Simulation summary

With HSE, we obtain for triclinic Na₂₃LiGe₂Si₉O₃₆ (#1) a theoretical band gap of 5.12 eV.